Computed values

Within HSE06, Ca4Cd4Si3Ge (No. 107) is found to have a formation energy from the elements of -0.36 eV per atom.
Within HSE06, Ca3NP (No. 194) is found to have a formation energy from the elements of -0.95 eV per atom.
Within PET-OMat-S (machine-learned potential), the tin sulfide Sn3S (No. 167) is found to have a formation energy from the elements of -0.02 eV per atom.
Hg6S4SeTe (No. 156) was studied in WC (remark: doubtful: it includes the strain energy of another functional's geometry), where its formation energy from the elements equals -0.31 eV per atom.
Within HSE06, intermetallic MgRuGa (No. 47) is found to have a formation energy from the elements of -0.30 eV per atom.
V2Zn2C (R-3m) was studied in r2SCAN+D3(BJ)-ATM, where its formation energy from the elements equals -0.31 eV per atom.
Within BEEF-vdW, intermetallic Ta6Zn2GaAl3 (No. 5) is found to have a formation energy from the elements of -0.14 eV per atom.
the vanadium molybdenum nitride VMoN (No. 157) was studied in LDA (remark: doubtful: it includes the strain energy of another functional's geometry), where its formation energy from the elements equals -0.93 eV per atom.
calcium indium sulfide (No. 66) was studied in r2SCAN+D3(BJ)-ATM, where its formation energy from the elements equals -1.29 eV per atom.
intermetallic PtRhCu6 (No. 123) was studied in r2SCAN, where its formation energy from the elements equals -0.06 eV per atom.
W3VSe4Te4 (Pmm2) was studied in r2SCAN (remark: doubtful: it includes the strain energy of another functional's geometry), where its formation energy from the elements equals -0.38 eV per atom.
In2Al5As6P (No. 160) was studied in PET-OMAD-S (machine-learned potential), where its formation energy from the elements equals -0.36 eV per atom.